Computed values

clean Si-Co-Si trilayer-terminated CoSi$_{2}$(111) with adsorbed MoF$_{6}$, molecular adsorbate, areal density 0.91 nm⁻² / vdW-DF2 (remark: partly dissociated, with a bond stretched by over 18%; distant slab atoms move, so it may depend on the cell's size; at best metastable, as a reacted form is lower in r2SCAN+rVV10) / shortest bond from adsorbate F to surface Si: 1.74 Å
F2 adsorbed on Si(111), with one H on each top Si atom, coverage 0.87 per nm², reacted: split into 2 × F (on Si), 1 F-F bond opened / r²SCAN+rVV10 / shortest bond from adsorbate F to surface Si: 1.61 Å